compound	symmetry	method	remark	formation enthalpy [eV/atom]
CuIn6Sb2	P-62m	PET-OMat-S (machine-learned potential)	-	0.02
Sc<sub>2</sub>Sn<sub>3</sub>	Immm	optPBE-vdW	doubtful: it includes the strain energy of another functional's geometry	-0.42
RbLiPb<sub>2</sub>S<sub>3</sub>	Cm	r²SCAN	doubtful: it relaxed to a cell whose proportions differ from the given one's by over 8%	-0.95
Al<sub>2</sub>PAs	P-3m1	PET-OMat-S (machine-learned potential)	-	-0.27
Cd<sub>3</sub>ZnS<sub>4</sub>	R-3m	GGA-PBEsol	-	-0.55
Ta<sub>2</sub>CrCo	P4/mmm	RPA@r2SCAN	-	-0.09
Sn2TeSe	P-6m2	SevenNet-l3i5 (machine-learned potential)	-	-0.31
La2NiCu	Amm2	vdW-DF2	doubtful: it includes the strain energy of another functional's geometry	-0.28